Compound  System  Method  Remark  Gas-phase electronic part of the Gibbs energy barrier at 25 °C [kJ/mol]  Continuum solvation part of the Gibbs energy barrier at 25 °C [kJ/mol]  Zero-point part of the Gibbs energy barrier at 25 °C [kJ/mol]  Thermal enthalpy part of the Gibbs energy barrier at 25 °C [kJ/mol]  Entropic (-TΔS) part of the Gibbs energy barrier at 25 °C [kJ/mol]
reaction Si(SiH3)(OH)2-SiH3 + HCl (Si-Si cleavage, aqueous, Si cluster model)  microsolvated by 3 additional H2O, c(preassociated etchant) = 1 mol/L, direct path without an adduct  ωB97M-V/SMD//B3LYP-D4  this method missed its lab check  42.2  17.3  -0.1  1.7  45.4
the aqueous oxidation of the Si-Si bond of SiH2(OH)-SiH2BH3⁻ (a cluster model of boron-doped silicon) by HO2⁻  3 further explicit waters, etchant at 1 mol/L, multistep oxidation  ωB97M-V/SMD//B3LYP-D4  this method missed its lab check; continuum solvation is poor at so high a charge  187.0  -199.5  10.5  -2.5  58.5
Ge–Ge oxidation in Ge(OH)3–GeH3 (Ge cluster model) by HO2⁻(aq)  3 extra explicit H2O, [etchant] = 1 M, multistep oxidation pathway  ωB97M-V/SMD//B3LYP-D4  this method missed its lab check; probably too high, as this functional overestimates saddles with a long O-O bond; ωB97M-V's barriers for Ge and SiGe are far above those from measured etch rates  -101.5  111.3  8.4  -1.8  58.1
the aqueous cleavage of the Si-O bond of Si(CH3)(OH)2-OSiH3 (a cluster model of a low-k organosilicate) by HO2⁻ (keeping its O-O bond)  3 further explicit waters, etchant at 1 mol/L, associative path  ωB97M-V/SMD//B3LYP-D4  this method missed its lab check  46.2  6.2  1.7  -3.2  8.9
the aqueous oxidation of the Ge-H bond of GeH(GeH3)2-H (a cluster model of germanium) by HO2⁻  6 further explicit waters, etchant at 1 mol/L, one-step oxidation  ωB97M-V/SMD//B3LYP-D4  this method missed its lab check; probably too high, as this functional overestimates saddles with a long O-O bond; ωB97M-V's barriers for Ge and SiGe are far above those from measured etch rates  90.5  -2.0  -5.0  5.3  42.6
reaction Si(SiH3)(OH)F-SiH3 + HF (Si-Si cleavage, aqueous, Si cluster model)  associative attack at 1 molar etchant, with 3 more water molecules included explicitly  ωB97M-V/SMD//B3LYP-D4  this method missed its lab check  95.7  -76.8  4.7  -0.5  51.6
Si–N bond-breaking reaction of Si(OH)3-N(SiH3)2 (a cluster representing silicon nitride) with HF and H3PO4 in water  with 3 extra water molecules treated explicitly, 1 mol L⁻¹ preassembled etchant, via an associative pathway  ωB97M-V/SMD//B3LYP-D4  this method missed its lab check; ωB97M-V's Si-N barriers are far below those from measured etch rates  -74.9  54.6  16.0  -5.2  67.6
Ge–Si scission by HF2⁻(aq) in SiGe underneath its native oxide (cluster model: Ge(OSiH3)3-SiH3)  associative attack at 1 molar etchant, with 3 more water molecules included explicitly  ωB97M-V/SMD//B3LYP-D4  this method missed its lab check; B3LYP-D4 and ωB97M-V disagree, so the saddle may be misplaced; ωB97M-V's barriers for Ge and SiGe are far above those from measured etch rates  42.2  50.3  9.1  -3.9  67.0